First-principles data

Within GGA-PBEsol, VW₂NbSi₄ in Pmm2 (remark: doubtful: it relaxed to a cell whose proportions differ from the given one's by over 8%) is found to have a DOS near E_F (about ±0.2 eV) of 0.570 states/eV per atom.